CoFeNbSi (F-43m, no. 216), +1.5% uniaxial deformation along [110] / DFT-PBE / magnetization M 0.5 μB per atom
cubic perovskite BTO / GW (G0W0@PBE) / calculated electronic band gap 3.1 eV; vs measured: band gap 3.41 eV (thermal gap from high-temperature equilibrium conductivity (above 600 C), conductivity minimum vs PO2)
VZrSi2 (Immm, no. 71) / DFT-PBEsol / electronic density of states near the Fermi level (within about 0.2 eV) 0.563 states/eV per atom / mean carrier speed at the Fermi energy 4.646 10⁵ m/s
chromium(II) iodide (CrI2), atomically thin sheet / DFT-PBE (remark: doubtful) / reciprocal of the direction-averaged inverse hole effective mass 0.705 m0
ferroelectric LiTaO3 (R3c) / DFT-PBEsol / unit-cell parameter a 5.144 Å / length of lattice vector c 13.78 Å / mass density 7.442 g cm⁻³ / ⟨d_NN⟩ 1.945 Å / minimum Ta–neighbor distance d_min 1.922 Å; vs measured: a = 5.153, c = 13.755 Å (rhombohedral), density 7450 kg/m³ (single crystal, trigonal 3m)
ZrWC2 (P-6m2), +1% biaxial strain in the (0001) plane / PET-OMat-S (machine-learned potential) (remark: without LO-TO splitting) / highest phonon wavenumber at q = 0 (without LO–TO splitting) 672 cm-1
Sr2MgGe2O7 (P-421m), -0.5% uniaxial strain along [001] / rSCAN (remark: doubtful) / reciprocal of the direction-averaged inverse hole effective mass 6.189 m0
ordered Cs0.5K0.5CaP (Pmmm, no. 47) / PET-MAD-S 1.6 (machine-learned potential) / ΔH_f -0.7 eV atom⁻¹
SnHfSr2O6 (C2/m, no. 12) / DFT-PBE (remark: doubtful: it includes the strain energy of another functional's geometry) / ΔH_f -2.8 eV atom⁻¹
strontium hexaboride (SrB6) (Pm-3m, no. 221), -0.8% uniaxial deformation along [110] / vdW-DF-C09 / softest optical mode frequency at q = 0 (negative if unstable) 166.8 cm-1
B2 MgSc (Pm-3m) / DFT-PBEsol / electronic density of states near the Fermi level (within about 0.2 eV) 1.236 states/eV per atom / mean carrier speed at the Fermi energy 3.171 10⁵ m/s / polycrystalline shear modulus in the Voigt-Reuss-Hill approximation 30.54 GPa / Young's modulus (Voigt–Reuss–Hill average) 76.69 GPa / elastic constant C11 67.99 GPa / elastic constant C12 44.48 GPa
indium monoselenide (InSe), atomically thin sheet, biaxial in-plane strain ε = +2% / DFT (LDA) / softest optical mode frequency at q = 0 (negative if unstable) 69.49 cm-1
Cu2NbBiO6 (R-3) / DFT-PBE / mass density 6.629 g cm⁻³ / ⟨d_NN⟩ 1.953 Å / unit-cell parameter a 5.427 Å / length of lattice vector c 15.46 Å / mean bond length between the Cu site and its 3 nearest neighbours 1.893 Å
WCl6 (Im-3m), +0.5% biaxial strain in the (001) plane / DFT-HSE06 / calculated E_g (direct) 2.776 eV
rhombohedral antimony (R-3m, no. 166), (0001) in-plane biaxial strain of -1% / PBE+SOC (remark: doubtful) / electronic density of states near the Fermi level (within about 0.2 eV) 0.102 states/eV per atom
ordered GaSe0.625S0.375 (Cm, no. 8) / PBE+D3(BJ) / cell volume per atom 24 Å³/atom